Compound, Space group, Method, Average nearest-neighbor distance around V (CN = 6) [Å]
Ti2VC3, Immm, DFT-PBEsol, 2.100